tetragonal WGe$_{2}$ (space group I4/mmm), (101) surface plane, t$_{film}$ = 6.1 Å by LDA → electronic density of states near the Fermi level (within about 0.2 eV) 0.658 states/eV per atom
triclinic Nb$_{2}$Sn$_{3}$S$_{6}$Se$_{4}$ (space group P1), vanadium-for-Sn substitution (next to 4 S and 2 Se), substitution level 1/6 by rVV10 (remark: doubtful: it relaxed to a cell whose proportions differ from the given one's by over 8%) → substitution energy E$_{sub}$ -0.87 eV